Simulation summary

At the r2SCAN+rVV10 level, Fm-3m Na2S(111) on F-43m InP(111)B, fit 2 shows a work of separation of 0.814 J/m², a shortest distance across of 2.50 Å and an interface dipole of -1.78 eV. At the r2SCAN+rVV10 level, Fm-3m LaS(100) on Pm-3m Fe4N(100) shows a work of separation of 1.97 J/m², a shortest distance across of 2.16 Å and a contact potential of -2.17 eV. According to r2SCAN+rVV10, Hf₂Ge(101)/Cu(111), coincidence cell 3 has a work of separation of 3.01 J/m², a shortest distance across of 2.37 Å and a contact potential of -1.42 eV. At the r2SCAN+rVV10 level, P4/mmm TiAlN2(110) [rock salt (100)] on P21/c As2Se3(010) (remark: this method failed a lab check: work of separation) shows a work of separation of 0.982 J/m². According to r2SCAN+rVV10, MoN(11-20)/hexagonal MoS₂(0001) (remark: this method failed a lab check: work of separation) has a work of separation of 1.35 J/m². According to r2SCAN+rVV10, LiPb(10-11)/Cu₂CdSiTe₄(103), coincidence cell 3 (remark: this method failed a lab check: work of separation) has a work of separation of 0.924 J/m². According to r2SCAN+rVV10, AlAs(111)A/CaZn₂As₂(0001) has a work of separation of 1.28 J/m², a shortest distance across of 2.47 Å and an interface dipole of 0.381 eV. According to r2SCAN+rVV10, Mo(110)/hexagonal CdS(10-10) (remark: this method failed a lab check: work of separation) has a work of separation of 1.95 J/m². At the r2SCAN+rVV10 level, ZrSiSe(001)/Bi₄Ge₃O₁₂(100) (remark: this method failed a lab check: work of separation) shows a work of separation of 0.574 J/m². According to r2SCAN+rVV10, Er(0001)/PdCoO₂(01-12) has a work of separation of 4.52 J/m², a shortest distance across of 2.04 Å and a contact potential of -1.54 eV. At the r2SCAN+rVV10 level, GdInO₃(11-20)/hexagonal MoTe₂(0001) shows a work of separation of 0.442 J/m², a shortest distance across of 2.98 Å and an interface dipole of 0.452 eV. According to r2SCAN+rVV10, ZrSi₂(021)/YCuS₂(100) (remark: this method failed a lab check: work of separation) has a work of separation of 0.845 J/m².